Compound & Space group & Case & Method & Result \\
\hline
beta-ZrPt & - & - & r2SCAN, for the best-conducting or the mean polarisation & lowest plasmon energy for the electric field along the most conductive direction or averaged over directions 2.68 eV \\
half-Heusler TiNiSn & - & - & r2SCAN & magnetic moment per atom 0.00 μB/atom \\
SrAgO2 & P4/mmm & - & r2SCAN & calculated density 6.37 g/cm³; cohesive energy (E_coh) 4.25 eV per atom; density of states at the Fermi level 0.148 per eV per atom \\
defect chalcopyrite HgGa2Se4 & - & - & r2SCAN, of the electrons alone, at long wavelengths & optical anisotropy Δn 0.062; refr. index 2.759 \\
rhombohedral CuScO2 & - & gap: HSE06, wavelength: 589, thickness: 500 & an independent-particle absorption spectrum (r2SCAN+rVV10, shifted to HSE06's gap) & Abbe number 14.7 \\
VIr2B2 & Cc & - & r2SCAN & rms Fermi velocity 1.75 10⁵ m/s \\
RbTl2GaF6 & Fm-3m & - & r2SCAN & calculated density 6.20 g/cm³; formation energy with respect to competing phases 38 meV/atom; cohesive energy (E_coh) 3.86 eV per atom \\
Li4PCl & I41/a & - & r2SCAN+rVV10 & volume per atom 17.5 A^3/atom \\